PBE0-D3(BJ)//ωB97X-D3(BJ) run on gaseous NbBr4⁻, triplet, anion of: niobium tetrabromide (remark: the singlet is spin-contaminated, so the true gap is probably about twice this) finished: electronic energy of the singlet state with respect to the triplet state = 0.37 eV
B2GP-PLYP-D3(BJ)//ωB97X-D3(BJ) run on gaseous MoCl2(NCMe), name: (acetonitrile)dichloromolybdenum (remark: the singlet is spin-contaminated, so the true gap is probably about twice this) finished: electronic energy of the singlet state with respect to the triplet state = 0.30 eV